Q: What does r²SCAN+rVV10 give for K/Ta co-substituted Sr₅Ti₄O₁₃ (Ruddlesden-Popper phase, 2 K replacing Sr and 2 Ta replacing Ti in 2 f.u.) (most stable arrangement identified, C2 cell fully relaxed at 0 GPa) (remark: not checked against measurements)?
A: The K-site ECoN is 8.7, the largest potassium shift from the ideal position is 0.14 angstrom, the average length of the bonds to titanium is 1.946 angstrom, the shortest Ti bond length is 1.782 angstrom, the Ti-site ECoN is 5.8 and the largest titanium shift from the ideal position is 0.21 angstrom.